{"formula": "HoCrO4", "sg": "I4122", "case": "neutral O vacancy, O-rich", "xc": "r²SCAN+U", "formation energy [eV]": 3.96}
{"formula": "BaFe4O8Sr", "sg": "P-31m", "case": "neutral Ba vacancy defect (v_Ba), μ_Ba at the Ba-rich limit", "xc": "r²SCAN+U", "formation energy [eV]": 9.23}
{"formula": "gadolinium tantalate", "sg": "P2/c", "case": "neutral Ta vacancy defect (v_Ta), μ_Ta at the Ta-rich limit", "xc": "r2SCAN", "formation energy [eV]": 15.21}
{"formula": "telluronevskite (Bi3Se2Te)", "sg": "P-3m1", "case": "neutral Se vacancy defect (v_Se), Wyckoff 2d, x = 1/3, y = 2/3, z = 0.06, selenium-rich growth", "xc": "r²SCAN+rVV10", "formation energy [eV]": 1.93}
{"formula": "Ta2V3Si", "sg": "P63/mmc", "case": "neutral V vacancy, V-rich", "xc": "r2SCAN", "formation energy [eV]": 2.44}
{"formula": "Ag2B2S3Se", "sg": "C2", "case": "neutral Se vacancy defect (v_Se), μ_Se at the Se-rich limit", "xc": "r2SCAN", "remark": "ends as Ag on Se's site beside a vacancy of Ag", "formation energy [eV]": 2.07}
{"formula": "Ni(VO)2(PO4)2·4H2O", "sg": "I4/m", "case": "neutral O vacancy defect (Va_O), O-rich environment, lattice site 8h, frac. coords 0.2 0.74 0", "xc": "r²SCAN+U", "formation energy [eV]": 3.79}
{"formula": "F2KNO", "sg": "Pnma", "case": "neutral K vacancy defect (v_K), μ_K at the K-rich limit", "xc": "r2SCAN", "formation energy [eV]": 6.80}
{"formula": "Ge3SiTi2", "sg": "Pmma", "case": "neutral Ge vacancy defect (v_Ge), lattice site 2e, (x, y, z) = (0.25, 0, 0.75), at the Ge-rich chemical potential", "xc": "r2SCAN", "remark": "ends as Si on Ge's site beside a vacancy of Si", "formation energy [eV]": 0.33}
{"formula": "NO3Sr2Ta", "sg": "Cmcm", "case": "neutral Ta vacancy defect (v_Ta), μ_Ta at the Ta-rich limit", "xc": "r2SCAN", "formation energy [eV]": 10.01}
{"formula": "AlBiO3", "sg": "R3m", "case": "neutral Bi vacancy defect (v_Bi), μ_Bi at the Bi-rich limit", "xc": "r2SCAN", "remark": "Another defect let the crystal relax to a form that is 3 meV per atom lower, so the crystal is unstable at 0 K, and these numbers are for the undistorted form", "formation energy [eV]": 6.64}
{"formula": "MoSe4W", "sg": "P-6m2", "case": "neutral Mo vacancy defect (v_Mo), μ_Mo at the Mo-rich limit", "xc": "r²SCAN+rVV10", "formation energy [eV]": 6.12}